r2SCAN predicts that Ti2AgGa3 in Imm2 has a reflectivity (450 nm) of 45 %, a reflectivity (550 nm) of 45 %, a reflectivity (633 nm) of 47 % and a reflectivity (650 nm) of 48 %.